DFT results

| crystal | symmetry | system | method | remark | result |
|---|---|---|---|---|---|
| rhombohedral Sn₃S₂SeTe₃ | R3 | - | rev-vdW-DF2 | doubtful: it relaxed to a cell whose proportions differ from the given one's by over 8% | elastic stiffness coefficient c33 29.98 GPa; elastic stiffness coefficient c44 5.87 GPa; Poisson's ratio (Voigt–Reuss–Hill average) 0.375 |
| cubic Sr₂RuTlO₆ | Fm3̄m | - | HSE12s | not the ground state | average electron effective mass 0.25 m_e |
| Sb3AlN3P | P3m1 | - | DFT-PBEsol | - | lowest zone-center optical phonon frequency (negative if imaginary) 49.58 cm^-1 |
| Ba2LaHfO6 | C2/m | - | MACE-MPA-0 (machine-learned potential) | - | Hill shear modulus 31.44 GPa; polycrystalline Young's modulus (Hill) 85.21 GPa; Poisson's ratio (Voigt–Reuss–Hill average) 0.355; longitudinal sound velocity vl (polycrystalline) 4.572 km/s; polycrystalline shear wave velocity 2.168 km/s; elastic Debye temperature θD 282.0 K |
| tetragonal TiRuCoP₂ | I4̄m2 | - | DFT (r2SCAN) | - | ρ 6.899 g/cm^3; mean nearest-neighbour distance 2.335 Å; length of lattice vector a 3.717 Å; unit-cell parameter c 9.399 Å; mean distance between the titanium site and the 16 closest atoms 2.919 Å |
| hexagonal Ti₄C₂SnP | P6̄m2 | - | DFT (r2SCAN) | - | ρ 5.515 g/cm^3; mean nearest-neighbour distance 2.295 Å; length of lattice vector a 3.177 Å; unit-cell parameter c 12.58 Å; mean distance between the tin site and the 12 closest atoms 3.068 Å |
| tetragonal TiNbGe | I4/mmm | - | OFR2 | - | D(E) averaged from about 0.2 eV below to about 0.2 eV above EF 0.541 states/eV per atom |
| NbTiC | P4/nmm | - | PET-MAD-S 1.6 (machine-learned potential) | - | cell volume per atom 13.4 Å^3/atom |
| orthorhombic V₅Si | Cmmm | - | DFT (r2SCAN) | - | formation energy from the elements -0.28 eV per atom |
| orthorhombic HfMoZrCN₂ | Cmcm | at 4 GPa | DFT-PBEsol | - | cell volume per atom 11.1 Å^3/atom |
| orthorhombic BaCaCdTe₃ | Cmcm | - | DFT (r2SCAN) | - | hole eff. mass (directional harmonic avg.) 0.453 m_e |
| monoclinic LuAlNb₂O₈ | Cm | - | DFT-PBEsol | - | formation energy from the elements -2.95 eV per atom |
| hexagonal Hf₂TlN | P6₃/mmc | - | r²SCAN+SOC | - | formation energy from the elements -1.02 eV per atom |
| hexagonal close-packed elemental ruthenium | - | -1% uniaxial strain along [1-100] | DFT (r2SCAN) | doubtful: the k-mesh, or the interpolation on it, may be too coarse | lowest zone-center optical phonon frequency (negative if imaginary) 195.8 cm^-1 |
| trigonal TaNb₃C₂N₂ | P3m1 | - | WC | - | D(E) averaged from about 0.2 eV below to about 0.2 eV above EF 0.515 states/eV per atom |
| orthorhombic IrCu₃ | Pmm2 | - | rMS-RPBEl | doubtful: it includes the strain energy of another functional's geometry | formation energy from the elements 0.11 eV per atom |
| trigonal LiLuSeTe | P3m1 | - | MVS | - | hole eff. mass (directional harmonic avg.) 0.388 m_e |
| orthorhombic PdSiSO₂ | Pmma | at 4 GPa | hybrid DFT (HSE06) | doubtful | calculated band gap 1.25 eV |
| ZnHfN2 | I41/amd | - | DFT (r2SCAN) | - | ρ 10.00 g/cm^3; mean nearest-neighbour distance 2.179 Å; length of lattice vector a 4.342 Å; unit-cell parameter c 9.576 Å; minimum Zn–neighbor distance d_min 2.179 Å |
| tetragonal Zr₄PtAg | P4/mmm | - | MACE-MPA-0 (machine-learned potential) | - | bulk modulus B0 120 GPa |
| Sc3In2Al2N7 | R-3m | +1% biaxial strain in the (0001) plane | DFT (r2SCAN) | without LO-TO splitting | top zone-centre optical mode 699 cm^-1 |
| tetragonal Al₅As₄Sb | I4̄m2 | +1% uniaxial strain along [001] | DFT (r2SCAN) | - | strain-induced change in total energy 0.567 meV atom⁻¹; uniaxial tensile stress (negative in compression) 0.768 GPa |
| LaRu | P63/mmc | - | rSCAN | doubtful | D(E) averaged from about 0.2 eV below to about 0.2 eV above EF 0.481 states/eV per atom |
| monoclinic SrCaBi₄O₈ | Cm | - | r²SCAN+D3(BJ) | - | shortest O–X distance (X in the first shell) 2.006 Å; maximum first-shell bond length around oxygen 2.263 Å |